Calculated properties

compound  case  theory  remark  result
Ti-doped Ir Σ5 (210)[001] symmetric tilt grain boundary (fcc)  Γ = 1/0.83 atoms/nm²  PBEsol  the same calculation in r2SCAN missed its lab check  min E_seg vs. substitutional solute in bulk Ir (E_seg < 0: segregation favored) -0.12 eV
Th at the Ir/TiN coincidence phase boundary with (111) planes facing each other and Ti-terminated TiN  substitution at the most compressed Ir site, coverage one solute per 1.02 nm², 16 and 13 surface cells matched, relative rotation 13.9°, TiN strained 0.8% and 0.8%  r2SCAN  not checked against measurements; an idealized interface, with no sites tried inside the TiN  E_seg relative to a substitutional site in bulk Ir (negative if bound) -0.01 eV